Calculated properties

copper(I) selenide [P21/c], wavelength: 980, thickness: 1500, diameter: 20, bias: 2, gap: HSE06, bands: hse06 | HSE06, with r2SCAN's spin-orbit correction | theoretical band gap in the photodiode: 0.72 eV
monoclinic hafnium oxide, wavelength: 213, thickness: 1200, diameter: 40, bias: 3, gap: HSE06, bands: hse06 | HSE06, with r2SCAN's spin-orbit correction | theoretical band gap in the photodiode: 5.68 eV
rock-salt calcium oxide, wavelength: 157, thickness: 2000, diameter: 50, bias: 3, gap: G0W0, bands: semilocal | G₀W₀@r2SCAN, without spin-orbit coupling | theoretical band gap in the photodiode: 6.45 eV
Ba3Zr2O7 [I4/mmm], wavelength: 193, thickness: 2000, diameter: 80, bias: 5, gap: HSE06, bands: semilocal | HSE06, with r2SCAN's spin-orbit correction | theoretical band gap in the photodiode: 4.71 eV